Calculations on lead selenide (Pb3Se4) (C2/m, no. 12) with r²SCAN yield a cell volume per atom of 30.4 Å3/atom.